{"compound": "cubic CoSi2", "space_group": "Fm-3m, #225", "system": "fluorite-type structure, in uniaxial strain normal to (110), lateral lattice held", "method": "DFT (r2SCAN)", "remark": "past the first instability in r2SCAN", "distance between the Co-Si neighbours that the load stretches most (at 15% tensile strain) [Å]": 2.499, "distance between the Co-Si neighbours that the load stretches most (at 18% tensile strain) [Å]": 2.545, "distance between the Co-Si neighbours that the load stretches most (at 21% tensile strain) [Å]": 2.592, "distance between the Co-Si neighbours that the load stretches most (at 24% tensile strain) [Å]": 2.640, "distance between the Co-Si neighbours that the load stretches most (at 27% tensile strain) [Å]": 2.689, "distance between the Co-Si neighbours that the load stretches most (at 30% tensile strain) [Å]": 2.738}